Task: estimate the PBE result for a (100) film of IrSi (about 8 Å thick).
Answer: work function Φ 4.99 eV

Task: estimate the PBEsol result for the (11-20) surface of Y2ScAlN4 (R3m) (8.1 Å film).
Answer: electron affinity 2.56 eV

Task: estimate the LDA result for 4H-Cu(10-10) surface (4.5-Å-thick slab) (remark: doubtful: the k-mesh, or the interpolation on it, may be too coarse).
Answer: DOS near E_F (about ±0.2 eV) 0.349 states/eV per atom

Task: estimate the PBEsol result for a (111)-oriented film of PdCd3 (approx. thickness 7 Å, Al instead of the outermost Cd) (remark: doubtful).
Answer: DOS near E_F (about ±0.2 eV) 0.457 states/eV per atom

Q: What does PET-OMat-S (machine-learned potential) give for MnCoPdNi (Pmm2)?
A: The ΔH_f is -0.02 eV atom⁻¹.

Q: What does r2SCAN+D3(BJ) give for I incorporated on the Se sublattice (I_Se) (2-fold site) in LiPSe2 (Cc) (1 in every 16, with +2.4% equibiaxial strain parallel to (100) in the ordered crystal's frame) (remark: doubtful)?
A: The total magnetic moment per cell is 0.111 Bohr magnetons and the highest spin moment of any atom is 0.013 Bohr magnetons.

Q: What does MACE-MPA-0 (machine-learned potential) give for the neutral Rb vacancy (V_Rb) in Rb2MoAgCl6 (Fm-3m) (30 atoms per supercell, pure elements as reference)?
A: The defect formation enthalpy ΔH_f is 3.08 eV.

Q: What does r2SCAN+D3(BJ) give for C substituting for N in a sheet of BN (1 in 16)?
A: The ionisation energy is 5.81 eV.

Q: What does r2SCAN give for In5AlN6 (R3)?
A: The lattice parameter a is 6.013 angstrom and the unit-cell edge length c is 16.80 angstrom.

Task: estimate the SCAN result for FeSi-type RuSi(001) surface (P213) (9.4-Å-thick slab) (remark: doubtful: it includes the strain energy of another functional's geometry).
Answer: specific surface energy 2.36 J m⁻²

Q: What does r2SCAN give for VW2Si6(010) surface (Immm) (7.8-Å-thick slab)?
A: The work function Φ is 4.49 eV.

Q: What does PBEsol+D3 give for B3 ZnO(110) surface (6.4-Å-thick slab)?
A: The specific surface energy is 1.58 J m⁻².